First-principles data

Ca2GeSe4 (space group No. 62) by DFT-HSE06 -> calculated minimum vertical gap between the valence and conduction bands 2.87 eV, bandgap calculated with spin–orbit coupling (SOC) 2.63 eV
LiInSi2N4 (space group No. 7) by DFT-HSE06 -> calculated minimum vertical gap between the valence and conduction bands 4.38 eV
Sr4PbO5 (space group No. 87) by DFT-HSE06 -> calculated minimum vertical gap between the valence and conduction bands 3.52 eV, bandgap calculated with spin–orbit coupling (SOC) 2.87 eV, volumetric mass density 6.16 g/cm3, decomposition energy ΔEd (compound minus competing phases) 32 meV atom⁻¹
delafossite YCuO2 (space group No. 166) by DFT-HSE06 -> calculated minimum vertical gap between the valence and conduction bands 4.02 eV, bandgap calculated with spin–orbit coupling (SOC) 3.90 eV; vs measured: YCuO2 (phase not stated): optical gap 3.5 eV